Simulation summary

Q: What does r²SCAN give for hexagonal scandium palladium gallium germanide (Sc3PdGa3Ge2) in P-62m?
A: The ⟨V_Bader⟩(Sc) is 11.7 Å^3, the ⟨V_Bader⟩(Pd) is 21.2 Å^3, the ⟨V_Bader⟩(Ga) is 17.1 Å^3 and the ⟨V_Bader⟩(Ge) is 24.5 Å^3.